Computed values

orthorhombic Ni2Si (Pnma), P substituting for Si (P(Si)) by RPBE (remark: not checked against measurements) => formation energy relative to the most stable P site in the extreme Ni-rich limit, where a native defect has zero formation energy 0.00 eV, formation energy relative to the most stable P site in the extreme Si-rich limit, where a native defect has zero formation energy 0.00 eV, defect formation energy relative to the lowest-energy P site, with chemical potentials halfway between their extremes 0.00 eV
cubic NiSi2 (Fm-3m), P at an interstitial site (P(i)) by r2SCAN (remark: not checked against measurements; the real crystal may never be dilute in its defects; may not be converged with the cell's size) => formation energy relative to the most stable P site in the extreme Ni-rich limit, where a native defect has zero formation energy 3.62 eV, formation energy relative to the most stable P site in the extreme Si-rich limit, where a native defect has zero formation energy 2.92 eV, defect formation energy relative to the lowest-energy P site, with chemical potentials halfway between their extremes 3.25 eV
tetragonal Si2W (I4/mmm), P substituting for Si (P(Si)) by RPBE (remark: not checked against measurements) => formation energy relative to the most stable P site in the extreme W-rich limit, where a native defect has zero formation energy 0.00 eV, formation energy relative to the most stable P site in the extreme Si-rich limit, where a native defect has zero formation energy 0.00 eV, defect formation energy relative to the lowest-energy P site, with chemical potentials halfway between their extremes 0.00 eV
tetragonal Al2Cu (I4/mcm), P substituting for Al (P(Al)) by r2SCAN (remark: not checked against measurements) => formation energy relative to the most stable P site in the extreme Cu-rich limit, where a native defect has zero formation energy 0.00 eV, formation energy relative to the most stable P site in the extreme Al-rich limit, where a native defect has zero formation energy 0.34 eV, defect formation energy relative to the lowest-energy P site, with chemical potentials halfway between their extremes 0.00 eV
cubic Al3Sc (Pm-3m), P substituting for Al (P(Al)) by PBEsol (remark: not checked against measurements) => formation energy relative to the most stable P site in the extreme Al-rich limit, where a native defect has zero formation energy 0.05 eV, formation energy relative to the most stable P site in the extreme Sc-rich limit, where a native defect has zero formation energy 0.00 eV, defect formation energy relative to the lowest-energy P site, with chemical potentials halfway between their extremes 0.00 eV
cubic AlNi (Pm-3m), P at an interstitial site (P(i)) by RPBE (remark: not checked against measurements; may not be converged with the cell's size; may depend on the cell's size) => formation energy relative to the most stable P site in the extreme Ni-rich limit, where a native defect has zero formation energy 3.60 eV, formation energy relative to the most stable P site in the extreme Al-rich limit, where a native defect has zero formation energy 2.69 eV, defect formation energy relative to the lowest-energy P site, with chemical potentials halfway between their extremes 3.14 eV